DFT results

With LAK on r2SCAN geometries, we obtain for an O atom (bonded to 2 In and 1 Zn; 2.50 Å from the defect) at an O vacancy (charge 0; the missing O was bonded to 2 In, 1 Ga and 1 Zn; nearest metals Ga at 1.5 Å, Zn at 1.8 Å, In at 2.0 Å, In at 2.5 Å and Zn at 3.3 Å) in amorphous InGaZnO4 (cooled at 3 K/ps) (remark: such values missed their lab check; a learned potential made the glass) a ¹⁷O C_Q of 5.33 MHz.
With LDA, we obtain for m-ZrO$_2$ (P21/c) with Ge on 6.25% of cation sites, arranged so the dopants fill neighbouring cation planes in turn, the planes normal to the polar phase's b axis (stress-free, Zr30Ge2O64 cell) (remark: not checked against measurements) a shortest pseudocubic lattice parameter of 5.079 Å, a second-longest pseudocubic lattice parameter of 5.127 Å and a max(a$_{pc}$, b$_{pc}$, c$_{pc}$) of 5.281 Å.